Simulation summary

compound & system & functional & Ga-N Wiberg bond order (bond to the leaving group) & intrinsic atomic orbital charge on the central Ga [e] & intrinsic atomic orbital charge on the leaving N [e] \\
\hline
second transition state in the aqueous cleavage of the Ga-N bond of [Ga(OH)3-NH2]⁻ (a cluster model of GaN in an alkali) by HCl & 3 further explicit waters, etchant at 1 mol/L, its parts already together, a path on which the metal first binds the new group; at this point: Ga-N breaks & ωB97M-V/SMD//B3LYP-D4 & 0.14 & 1.16 & -0.83 \\